DFT results

HSE06 predicts that Ga at the Zr position in monoclinic zirconia (P2₁/c) (charge +2, spin 3/2, about C1 symmetry, nucleus: O with 1 Ga at 1.92 Å and 3 Zr at 2.22 to 2.47 Å, 3.25 Å from the atom with the most spin) (remark: a lower, rearranged state exists) has a principal component of A(¹⁷O) with the smallest absolute value of 0.12 MHz, a ¹⁷O HFC principal value Aii (second largest in magnitude) of -0.18 MHz, a ¹⁷O A-tensor eigenvalue of largest magnitude of -8.71 MHz and a core spin-polarisation contribution to A_iso(¹⁷O) of 2.42 MHz.
HSE06 predicts that C at the O position neighboring Si at the Hf position in ferroelectric orthorhombic hafnium oxide (charge +1, spin 1/2, on the O site with 4 Hf at a mean 2.18 Å, about C1 symmetry, nucleus: O with 1 C at 1.43 Å and 3 Hf at 2.13 to 2.36 Å, 1.43 Å from the atom with the most spin) (remark: the electron may be partly the host's own) has a principal component of A(¹⁷O) with the smallest absolute value of 5.11 MHz, a ¹⁷O HFC principal value Aii (second largest in magnitude) of 7.20 MHz, a ¹⁷O A-tensor eigenvalue of largest magnitude of -38.5 MHz and a core spin-polarisation contribution to A_iso(¹⁷O) of 11.1 MHz.